Computed values

η-Sn4Au (Ccce) by DFT-r2SCAN -> mean Bader basin volume (Au) 24.6 Å³, mean Bader basin volume (Sn) 25.7 Å³